alpha-quartz SiO2 (P3221), B on Si's site, charge +1, spin 1, about C2 symmetry, nucleus: Si with 4 O at 1.60 to 1.63 Å, 3.87 Å from the atom with the most spin, mean of 2 alike
functional: PBEsol on HSE06 geometries
remark: a lower, rearranged state exists; HSE06, which gave the structure, may spread the hole too far
∫(ρ↑ − ρ↓) dV over the atom's Voronoi cell: -0.001 electrons

ZnTe (zinc telluride), Te-site N
functional: DD-RSH-CAM
remark: this method missed its lab check
highest stable charge q: 0.00 e
lowest thermodynamically stable charge state: -1 e

Ti(CH3CH(CH3)O)(CH3C(CH3)O) adsorbed on Si/Ti-terminated Ti5Si3(0001)
functional: r²SCAN+rVV10//rev-vdW-DF2
remark: the same calculation in rev-vdW-DF2 missed its lab check; run without spin, with rev-vdW-DF2's change with spin added; the program warned about an electronic state
formation energy taking Ti(s), CH4(g), H2O(g) and H2(g) as the reference states: 0.03 eV

MoH2(EtCp)2 adsorbed on Mo(110)
functional: rev-vdW-DF2
remark: this method missed its lab check on binding energies
harmonic ΔG_ads at 200 °C, 10 Pa: -3.52 eV
harmonic ΔG_ads at 300 °C, 10 Pa: -3.23 eV
harmonic ΔG_ads at 400 °C, 10 Pa: -2.94 eV

InGaZnO4 (amorphous, low density, 5.24 g/cm³), O atom (bonded to 1 In, 1 Ga and 1 Zn; 2.64 Å from the defect) at interstitial H (charge -1; as a hydroxyl; nearest metals Ga at 2.4 Å, Zn at 2.8 Å, In at 2.9 Å, Ga at 3.0 Å and Ga at 3.2 Å)
functional: DFT-r2SCAN
remark: such values missed their lab check; a learned potential made the glass; it may ionize in a larger cell; metals trap two of the electrons, and in HSE06 such forms are almost never as stable as charge +1; includes a lasting rearrangement of the glass
¹⁷O quadrupole coupling C_Q (eQV_zz/h): 4.93 MHz
ηQ: 0.33

bare tungsten(110), reaction Mo(CO)6 → Mo(CO)5* + CO* at a full inhibitor layer of octylphosphonic acid (bound by OctPO3H2 → PC8H18O3* + ½ H2; 5.4 per nm²), lateral cell area 1.48 nm², under 10 Pa of gas
functional: transition-state theory on optB88-vdW//r²SCAN+rVV10
remark: not checked against measurements; from a constrained structure, not a true saddle; the final products' energy is unknown; the inhibitors move aside, over an unknown barrier; with estimated vibrations
log10(net TOF / s⁻¹) at 150 °C, without competing reactions: -108.4
log10(net TOF / s⁻¹) at 250 °C, without competing reactions: -88.2
log10(net TOF / s⁻¹) at 350 °C, without competing reactions: -74.4

[Ti(H3SiO4)(OH)(H2O)4]²⁺ in aqueous solution, octahedral, singlet, ligand bound by 1 O, protonated at O ×3; ligand, in any protonation state: silicate
functional: ωB97M-V/SMD//B3LYP-D4 with no outer waters
highest occupied molecular orbital (HOMO) energy: -11.801 eV
ε_LUMO (orbital may be diffuse): -0.719 eV
continuum solvation energy: -972.8 kJ/mol
dipole moment about the center of mass: 22.02 D

Ni impurity at the Sigma 11 (113) symmetric tilt boundary about [1-10] in fcc Rh, A = 0.84 nm² per solute
functional: DFT-r2SCAN
remark: this method missed its lab check
lowest segregation energy, referenced to a substitutional site in bulk Rh (negative values favour segregation): -0.08 eV